[HSE12s] AlCu3 (space group P63/mmc, No. 194), (10-10)-oriented surface, slab thickness = 8.9 Å (remark: doubtful): E_vac − EF = 4.48 eV
[DFT (r2SCAN)] CaRhSb2 (space group P4/nmm, No. 129), (100)-oriented surface, slab thickness = 8.6 Å: E_vac − EF = 3.95 eV
[optB86b-vdW] GeLa3S2 (space group P-3m1, No. 164), (11-20)-oriented surface, slab thickness = 10.6 Å: E_vac − EF = 3.10 eV
[HSEsol] Ge2Pd2Pt (space group Cmc21, No. 36), (100)-oriented surface, slab thickness = 5.7 Å: E_vac − EF = 4.88 eV